{"compound": "Nb2N (niobium nitride)", "space_group": "P-31m", "system": "calcium dopant on a niobium site, chemical potentials bounded by the elemental phases or spontaneous vacancy formation, competing compounds not considered", "method": "PBEsol on r²SCAN geometries", "remark": "not checked against measurements", "solution energy (Nb-rich, Ca from bulk Ca) [eV]": 1.60, "solution energy (N-rich, Ca from bulk Ca) [eV]": -0.01}
{"compound": "an extra Rh atom in amorphous TiSi2O6", "system": "charge +3, Fermi level at mid-gap, mean over cells' lowest sites", "method": "DD-PBE0 on r²SCAN geometries", "remark": "not checked against measurements; a learned potential made the glass", "solution energy (against a free Rh atom) [eV]": -1.76}
{"compound": "borosilicate glass with an atomic ratio B:Si = 4:15 (modeled as Si30B8O72)", "system": "one HF molecule, energetically preferred site in one glass model, centered 2.7 Å from the nearest atom of the unperturbed network, closest approach H–O at 1.73 Å", "method": "r²SCAN on r²SCAN+rVV10 geometries", "remark": "not checked against measurements; the glass is a bond-switching model", "solution energy (from the free gas, negative if bound) [eV]": -0.44}
{"compound": "Mo3Si (molybdenum silicide)", "space_group": "Pm-3n", "system": "tin dopant on a molybdenum site, chemical potentials bounded by the elemental phases or spontaneous vacancy formation, competing compounds not considered", "method": "PBEsol on r²SCAN geometries", "remark": "not checked against measurements", "solution energy (Mo-rich, Sn from bulk Sn) [eV]": 3.23, "solution energy (Si-rich, Sn from bulk Sn) [eV]": 2.74}
{"compound": "additional indium atom in the amorphous Y2O3 matrix", "system": "charge state 0, averaged over the lowest-energy site in each cell", "method": "PBEsol on r²SCAN geometries", "remark": "not checked against measurements; a learned potential made the glass", "solution energy (against bulk In) [eV]": 1.63, "solution energy (against a free In atom) [eV]": -1.09}
{"compound": "an extra Zr atom in amorphous TiB2", "system": "relaxed from the largest voids, mean over sites", "method": "RPBE on r²SCAN geometries", "remark": "not checked against measurements; a learned potential made the glass; the glass settled further at some sites; an estimate, as the glass settled further at some sites", "solution energy (against bulk Zr) [eV]": -1.30}
{"compound": "MoC", "space_group": "P-6m2", "system": "K on Mo's site", "method": "PBEsol on r²SCAN geometries", "remark": "not checked against measurements", "solution energy (against bulk K and bulk Mo) [eV]": 10.18}
{"compound": "TaN (tantalum nitride)", "space_group": "P-62m", "system": "iron dopant on a nitrogen site", "method": "r2SCAN", "remark": "not checked against measurements; may not be converged with the cell's size", "solution energy (against bulk Fe and N2) [eV]": 7.00}